Simulation summary

compound	system	theory	remark	Bader charge of Hf (ground state) [e]	Bader charge of Hf (with the core hole, counting its charge) [e]
non-crystalline HfO2 carrying 6.7 fluorine atoms per nm² of surface	surface Hf atom (bonded to 6 O, and to O of the adsorbate; 3.9 Å below the adsorbate-free surface's top heavy atom) beside intact adsorbed HCOOH, 0.84 nm⁻² coverage	r2SCAN on r2SCAN+rVV10 geometries	one small patch, and a learned potential made the glass; the surface is metastable, as it has a lower form; at best metastable, as a reacted form is lower; a bond of the surface opens	2.66	2.79